First-principles data

## wurtzite aluminum nitride, Ni(Al) defect, q = -2, spin S = 1/2
DFT-r2SCAN results
minimum principal value of the onsite force-constant tensor Φ_ii of the nickel atom: 3.1 eV/Å²
middle eigenvalue of the on-site force-constant matrix of Ni: 7.3 eV/Å²
Ni self-force constant along the stiffest principal axis: 11.3 eV/Å²